compound & space group & theory & result \\
\hline
TiVGa2 & P4/mmm & r2SCAN meta-GGA & electrons per atom (filled shells, Ga 4p) 2.4; band centre from the Fermi level (filled shells, Ga 4p) -3.60 eV \\
orthorhombic K2Ni3Se4 & Fmmm, #69 & HSE06 hybrid DFT & calculated band gap 1.61 eV \\
triclinic C15H15MnN4O5 & P-1, #2 & r²SCAN+rVV10 shifted to the HSE06 gap & onset of direct absorption at 1 per μm 4.70 eV; calculated onset above band gap 0.03 eV; onset of direct absorption at 10 per μm 4.72 eV; direct absorption at 589 nm 0.00 per μm; efficiency of an ideal solar cell 0.5 μm thick by direct absorption 0.0 % \\
monoclinic Sr8Ge3N4 & Cc, #9 & r²SCAN+rVV10 & mean Bader basin volume (Sr) 21.8 Å³; mean Bader basin volume (Ge) 41.9 Å³; mean Bader basin volume (N) 19.7 Å³ \\